Computed values

Formula  Space group  Case  Functional  Remark  Result
beta-Ga2O3  C2/m  Ca on Ga's site next to a vacancy of Ga  PBE0  Ca_Ga–v_Ga(0) can rearrange into a lower defect; Ca_Ga–v_Ga can rearrange into a lower defect; v_Ga(+1) can rearrange into a lower defect; the host may rearrange around v_Ga(+1); v_Ga can rearrange into a lower defect  binding energy (positive if they attract) (Ca_Ga(-1) + v_Ga(+1) → Ca_Ga–v_Ga(0)) 1.26 eV
BaAu2P4 (001)  #70  terminated by half a layer of Ba, with 2 P beneath, from the bulk band edges  DFT (r2SCAN)  -  electron affinity 1.91 eV
Rh5B4  P63/mmc  (0001) surface, ending in Rh over B  DFT (r2SCAN)  -  work function 4.58 eV
NaPbB5O9  P21/c  F on O's site, site 4e at 0.33 0.65 0.07, in the growth that favours it most  r2SCAN with HSE06 band edges  further charges may be stable  formation energy with Fermi level in mid gap 0.72 eV
stronadelphite (Sr5(PO4)3F)  -  migration of the F vacancy, ion charge: -1, path: the easiest  r2SCAN on a learned potential's paths  -  migration barrier 0.44 eV
hexagonal tungsten bronze-type AlF3  -  Mg incorporated on the Al sublattice (Mg_Al), site 4a at 0 0 0  r2SCAN with HSE06 band edges  further charges may be stable  unpaired electrons (charge 0) 1; unpaired electrons (charge -1) 0.00
YIrAl (100)  #62  Y-terminated, with Al beneath  DFT (r2SCAN)  -  surface energy 1.53 J/m²
B4 ZnO  -  Li–N defect pair (Li_i–N_O)  DFT (r2SCAN)  -  transition level above valence band (+1/0) 0.10 eV